- Au3AlSn2 (Pm): DFT (r2SCAN) plasma frequency 6.98 eV, rms Fermi velocity 9.64 ×10⁵ m/s, resistivity times mean free path 10.5 ×10⁻¹⁶ Ω m², lowest plasma frequency 5.89 eV, highest plasma frequency 7.48 eV, resistivity times mean free path along best axis 9.32 ×10⁻¹⁶ Ω m²
- CuRhSrAs2 (I-4m2): DFT (r2SCAN) plasma frequency 4.10 eV, rms Fermi velocity 4.46 ×10⁵ m/s, resistivity times mean free path 14.5 ×10⁻¹⁶ Ω m², lowest plasma frequency 3.16 eV, highest plasma frequency 4.49 eV, resistivity times mean free path along best axis 12.1 ×10⁻¹⁶ Ω m²
- Nb2CuSrO6F (I-4m2): DFT (r2SCAN) calculated band gap 0.2 eV
- PuRbSiS4 (P-1): r2SCAN+rVV10 field gradient Vzz (Rb) 2.67 ×10²¹ V/m², field gradient's asymmetry (Rb) 0.13, quadrupole coupling size (Rb) 8.61 MHz, highest NQR line (Rb) 4.32 MHz, field gradient Vzz (Si) -1.19 ×10²¹ V/m², field gradient's asymmetry (Si) 0.37